- Cs$_{2}$PuO$_{2}$F$_{4}$ (C2/m): r2SCAN nearest neighbours (Pu–O) 1.77 Å, nearest neighbours (Pu–F) 2.20 Å, nearest neighbours (Cs–F) 3.05 Å
- LiYbPb (P-6m2): r2SCAN mean Bader basin volume (Li) 4.0 Å³, mean Bader basin volume (Yb) 20.1 Å³, mean Bader basin volume (Pb) 50.0 Å³